- 4H-silicon carbide, $\mathrm{Cl_{C}}$-$\mathrm{C_{Si}}$ pair, 4H polytype, charge +1, Cs symmetry, atom: the defect's C, with 3 C as neighbours: r2SCAN Einstein frequency along the stiffest axis (all other atoms fixed) 737 cm-1, middle principal Einstein frequency of the atom with the rest of the lattice held fixed 732 cm-1, lowest principal Einstein frequency of the atom with the rest of the lattice held fixed 508 cm-1
- diamond cubic silicon (Fd$\bar{3}$m, cubic), $\mathrm{N_{i}}$-$\mathrm{C_{Si}}$ pair, charge +1, Cs symmetry, atom: the defect's N, with 3 Si as neighbours: r2SCAN Einstein frequency along the stiffest axis (all other atoms fixed) 770 cm-1, middle principal Einstein frequency of the atom with the rest of the lattice held fixed 678 cm-1, lowest principal Einstein frequency of the atom with the rest of the lattice held fixed 287 cm-1